Computed values

| Compound | Case | Functional | Remark | Result |
|---|---|---|---|---|
| polar orthorhombic (Pca21) ZrO2 with La on 6.25% of the cation sites, Sc on 6.25% of the cation sites and compensating vacancies on 3.12% of the O sites | stress-free, one quasi-random Zr28La2Sc2O62 cell, uniform polarization reversal with the polar and spacer layers swapping roles | DFT (LDA) | not checked against measurements; a more distorted form of the stress-free polar phase is lower; includes an atom's hop to another site | polarisation switching barrier 10.0 meV per formula unit; energy difference between the reversed and initial states at fixed dopant positions -2.9 meV per formula unit; switched charge density along c divided by two (Ps) 44.1 μC/cm² |
| Pca2₁ Hf0.5Zr0.5O2 with 3.12% Zn on cation sites, compensated by vacancies on 1.56% of O sites | (111) film at +2% biaxial strain, one quasi-random Zr16Hf15ZnO63 cell, uniform polarization reversal with the polar and spacer layers swapping roles | DFT-r2SCAN | not checked against measurements; another path to the same state is lower | polarisation switching barrier 44.5 meV per formula unit |
| Mg-W co-doped wurtzite AlN with 25% Mg and 8.33% W on the cation sites | stress-free, one quasi-random Al32Mg12W4N48 cell, uniform polarization reversal through the layered hexagonal structure | HSE06 on r²SCAN+rVV10 geometries | not checked against measurements; an electronic state is unsure; a structure has almost no gap, so the k-mesh may be too coarse | polarisation switching barrier 113.0 meV per formula unit |
| In-La co-doped wurtzite AlN with 16.7% In and 16.7% La on the cation sites | stress-free, one quasi-random Al32In8La8N48 cell, uniform polarization reversal through the layered hexagonal structure | DFT-r2SCAN | not checked against measurements | polarisation switching barrier 329.2 meV per formula unit; energy difference between the reversed and initial states at fixed dopant positions -0.1 meV per formula unit; switched charge density along c divided by two (Ps) 116.9 μC/cm² |
| Pca2₁ ZrO2 with 6.25% Ga on cation sites, compensated by vacancies on 1.56% of O sites | (111) film at -1% biaxial strain, one quasi-random Zr30Ga2O63 cell, lowest unconstrained path found for polarization reversal in 32 formula units | HSE06 on r²SCAN+rVV10 geometries | not checked against measurements; the polar phase is strongly distorted | polarisation switching barrier 16.1 meV per formula unit |
| Pca2₁ Hf0.5Zr0.5O2 with 6.25% Lu on cation sites, compensated by vacancies on 1.56% of O sites | (111) film at 0% biaxial strain, one quasi-random Hf15Zr15Lu2O63 cell, uniform polarization reversal with the polar and spacer layers swapping roles | DFT-PBEsol | not checked against measurements | polarisation switching barrier 48.0 meV per formula unit; energy difference between the reversed and initial states at fixed dopant positions 14.4 meV per formula unit; switched charge density along c divided by two (Ps) 49.8 μC/cm² |
| Zn-Zr co-doped wurtzite GaN with 16.7% Zn and 16.7% Zr on the cation sites | (0001) film at -2% biaxial strain, one quasi-random Ga32Zn8Zr8N48 cell, uniform polarization reversal through the layered hexagonal structure | r²SCAN+rVV10 | not checked against measurements | polarisation switching barrier 460.6 meV per formula unit; energy difference between the reversed and initial states at fixed dopant positions -4.0 meV per formula unit; switched charge density along c divided by two (Ps) 131.2 μC/cm² |
| Pca2₁ HfO2 with 6.25% Mg on cation sites, compensated by vacancies on 3.12% of O sites | (111) film at 0% biaxial strain, one quasi-random Hf30Mg2O62 cell, lowest unconstrained path found for polarization reversal in 32 formula units | DFT-r2SCAN | not checked against measurements | polarisation switching barrier 39.5 meV per formula unit |